- Sc2CrC2 (space group C2/m, No. 12): PBEsol density of states within about 0.2 eV of the Fermi energy 0.629 states/eV per atom, Voigt–Reuss–Hill shear modulus 82.92 GPa, E_Hill 207.7 GPa, Poisson's ratio (Hill) 0.253, polycrystalline longitudinal elastic wave velocity v_l 7.684 km s⁻¹, aggregate shear-wave velocity V_S 4.421 km s⁻¹